First-principles data

According to PBEsol, Heusler Ni2MnGe has a density of states within about 0.2 eV of the Fermi level of 0.664 states/eV per atom, a mean Fermi velocity of 4.089 10⁵ m/s, a spin polarisation near the Fermi level of -23.35 % and a largest spin moment on one atom of 3.361 μB.

According to PBE, CrB-type VB (Cmcm) has a density of states within about 0.2 eV of the Fermi level of 0.306 states/eV per atom and a mean Fermi velocity of 3.871 10⁵ m/s.

At the LAK level, PdNiGe2 (P21/m, No. 11) (+1% (001) biaxial strain) shows a density of states within about 0.2 eV of the Fermi level of 0.328 states/eV per atom.

At the PBE level, NiCu (P63/mmc) (remark: doubtful) shows a density of states within about 0.2 eV of the Fermi level of 0.851 states/eV per atom.

According to PBEsol, VRh3 (Pm-3m) has a density of states within about 0.2 eV of the Fermi level of 0.602 states/eV per atom and a mean Fermi velocity of 4.776 10⁵ m/s.

At the PBEsol level, RuCoSi4 (R-3m, No. 166) (pressure: 3 GPa) shows a density of states within about 0.2 eV of the Fermi level of 0.352 states/eV per atom.

According to r2SCAN, Ta2MoCN2 (Amm2, No. 38) (strained +1.2% in shear between [001] and [100]) has a density of states within about 0.2 eV of the Fermi level of 0.166 states/eV per atom, an energy relative to the unstrained cell of 0.916 meV/atom and a shear stress of 2.138 GPa.

At the r2SCAN level, TaTiGeSi3 (C2, No. 5) shows a density of states within about 0.2 eV of the Fermi level of 0.257 states/eV per atom.